* tetragonal Li₂CoSe₂ (space group P4̄m2): MACE-MPA-0 (machine-learned potential) (remark: not the ground state) heat of formation -0.7 eV per atom
* trigonal Ge₇Si (space group P3m1): revTPSS (remark: doubtful: it includes the strain energy of another functional's geometry) heat of formation 0.0 eV per atom
* tetragonal Ge₂HfZrO₆ (space group P4/mmm): GGA-PBEsol heat of formation -2.1 eV per atom
* TiReS2Se2 (space group P-6m2): MACE-MPA-0 (machine-learned potential) (remark: doubtful: it includes the strain energy of another functional's geometry) heat of formation -0.6 eV per atom
* rhombohedral PbCdSe₂ (space group R3̄m): SevenNet-0 (machine-learned potential) heat of formation -0.5 eV per atom
* rhombohedral AuGaSTe (space group R3m): PET-OMAD-S (machine-learned potential) heat of formation -0.2 eV per atom
* tetragonal ReMoO₆ (space group P4mm): GGA-PBE heat of formation -1.8 eV per atom
* antarcticite (CaH₁₂O₆Cl₂): LAK (remark: doubtful: it includes the strain energy of another functional's geometry) heat of formation -1.3 eV per atom [experimental value: formation enthalpy -623.15 kcal/mol (single crystal, 298 K)]
* 2H-CuGaO2 (space group P63/mmc): PBE+D3(BJ) heat of formation -1.3 eV per atom
* tetragonal Ba₂HgFeS₄ (space group P4/mmm): r²SCAN (remark: doubtful: it includes the strain energy of another functional's geometry) heat of formation -1.3 eV per atom
* ZrGeSi2O8 (space group P1): GGA-PBEsol heat of formation -2.6 eV per atom
* tetragonal ScTiN₂ (space group P4mm): GGA-PBEsol heat of formation -2.0 eV per atom